Formula  Symmetry  System  Functional  Remark  Ordinary Hall coefficient R_0 at 295 K in a weak field parallel to a (negative for electron-like carriers) [×10⁻¹⁰ m³/C]  Ordinary Hall effect (OHE) coefficient in a weak b-axis magnetic field at 295 K (negative for electrons) [×10⁻¹⁰ m³/C]  low-field ordinary R_H (295 K, H ∥ c) [×10⁻¹⁰ m³/C]  Direction-averaged initial slope dρ_H/dB of the ordinary Hall resistivity at 295 K (negative if electron-like) [×10⁻¹⁰ m³/C]
LaNi4Si  Cmmm, no. 65  DFT-r2SCAN optimised structure, c_0 < a_0 < b_0  r²SCAN+SOC + Boltzmann transport with a constant mean free path  the same calculation in r2SCAN missed its lab check  -0.736  0.178  -2.51  -1.02